tetragonal Cu3GeS4 [I-42m] by r2SCAN meta-GGA → occupation n_3d per Cu atom 9.6, occupied Cu 3d band centre relative to E_F -2.20 eV, occupation n_4s per Ge atom 1.3, occupied Ge 4s band centre relative to E_F -10.50 eV, occupation n_4p per Ge atom 2.2, occupation n_3p per S atom 4.7
rhombohedral Cs2Li2PuO6 [R-3m] by r2SCAN meta-GGA → mean Cs Bader volume 33.1 Å^3, mean Li Bader volume 3.5 Å^3, mean Pu Bader volume 12.3 Å^3, mean O Bader volume 17.3 Å^3
Ba2CdO2I2 [C2/m] by r²SCAN+rVV10 → energy above the convex hull 0.0 meV per atom, cohesive energy of the solid 4.23 eV atom⁻¹, calculated density 5.66 g cm⁻³, formation energy with SOC -2.162 eV atom⁻¹
triclinic Rb2CdNp3O12 [P-1] by r²SCAN+U → Np–O nearest-neighbor distance 1.86 Å, Cd–O nearest-neighbor distance 2.22 Å, Rb–O nearest-neighbor distance 3.01 Å
trigonal CsAg3SeS [P3m1] by r²SCAN+rVV10 → m_n* parallel to the (001) plane 0.53 mₑ, m_e* along c 0.64 mₑ
monoclinic NiIrO4 [P2/c], Mössbauer hyperfine parameters of 193Ir by r2SCAN meta-GGA → iridium isomer shift referenced to metallic iridium 0.45 mm/s
cubic Sc6Ga2N [Fm-3m] by r2SCAN meta-GGA → C11 126 GPa, C12 65.1 GPa, C44 63.8 GPa
2H-CrSe2 by r²SCAN+rVV10 shifted to the HSE06 gap → RI (long-wavelength limit) 4.70, electronic contribution to the dielectric constant 22.1, real part of the complex refractive index at 589 nm 3.97, zero-frequency electronic birefringence Δn(0) 2.127, birefringence at a wavelength of 589 nm 0.613, direct-transition absorption onset at α = 1 × 10⁴ cm⁻¹ 0.71 eV
tetragonal La4AgAl3 [P4/mmm] by r2SCAN meta-GGA → D(E_F) 0.55 per eV per atom
triclinic VHBrCl6 [P1] by r²SCAN+rVV10 → m_e* 13.00 mₑ
orthorhombic CsNaTlAs [Imm2] by r²SCAN+rVV10 → energy above the convex hull 89 meV per atom, cohesive energy of the solid 2.21 eV atom⁻¹, calculated density 4.95 g cm⁻³, formation energy with SOC -0.386 eV atom⁻¹
Ca5Ge3H [I4/mcm] by r2SCAN meta-GGA → intraband plasma frequency 1.39 eV, Fermi velocity v_F (rms) 2.08 ×10⁵ m/s, ρ·λ 57.7 ×10⁻¹⁶ Ω m², minimum plasma frequency 1.13 eV, largest principal value of ω_p 1.81 eV, resistivity × MFP along the best axis 35.3 ×10⁻¹⁶ Ω m²